| Compound | Functional | Remark | Shortest bond from adsorbate Mo to surface Mo [Å] | Shortest interfacial C–Mo bond, adsorbate C to surface Mo [Å] | Shortest interfacial H–Mo bond, adsorbate H to surface Mo [Å] | Shortest interfacial N–Mo bond, adsorbate N to surface Mo [Å] | d_C–H of the adsorbed species [Å] | r_max(C–C), adsorbate-internal bonds [Å] |
|---|---|---|---|---|---|---|---|---|
| Mo(CH3C(CH2)(CH3)N)((CH3)3CN)(N(CH3)2)2 adsorbed on Mo(110) | rev-vdW-DF2 | some starts fell apart, so it may be short-lived | 2.55 | 2.24 | 2.05 | 2.10 | 1.15 | 1.57 |